{"compound": "CdLi2Tl(1 1 0) slab", "space_group": "F-43m, no. 216", "system": "9.5 Å film", "method": "MACE-MPA-0 (machine-learned potential)", "E_surf [J/m^2]": 0.51}
{"compound": "fluorite-type PtAl2", "space_group": "Fm-3m", "system": "Cr substituting for Pt, 1 in 8", "method": "optB88-vdW", "remark": "doubtful: it includes the strain energy of another functional's geometry", "energy of substitution [eV]": 4.40}